{"compound": "step in which adsorbed CHCHCHCHCHCHO and adsorbed O react to give adsorbed CHCHCHCHCHCO and adsorbed OH on Rh(111)", "method": "r²SCAN+rVV10//rev-vdW-DF2", "remark": "not checked against measurements; the slab's lower magnetic state isn't used", "reaction energy (each species adsorbed separately) [eV]": -0.08}
{"compound": "surface decomposition of AlH(CH3)2Cl* to Al(CH3)2Cl* + H* on the Al termination of RuAl(100)", "method": "r²SCAN+rVV10//rev-vdW-DF2", "remark": "this method puts whole depositions too far uphill", "reaction energy (each species adsorbed separately) [eV]": 0.45}
{"compound": "the reaction Mo(C2H5)F* → Mo(C2H5)* + F* on Mo(110)", "method": "rev-vdW-DF2", "remark": "this method puts whole depositions too far uphill", "reaction energy (each species adsorbed separately) [eV]": 0.51}
{"compound": "conversion of surface-bound cyclo[CH(SiCl3)CHCHCHCH] to surface-bound cyclo[CH(SiCl2)CHCHCHCH] and one chlorine adatom on the scandium/silicon-terminated (010) face of ScSi (cell edges c < a < b)", "method": "r²SCAN+rVV10//rev-vdW-DF2", "remark": "not checked against measurements; the program warned about an electronic state", "reaction energy (each species adsorbed separately) [eV]": -2.45}